Calculated properties

formula  symmetry  method  computed direct band gap [eV]  computed band gap including spin-orbit coupling [eV]
BaSnN2  R-3m  HSE  1.94  1.79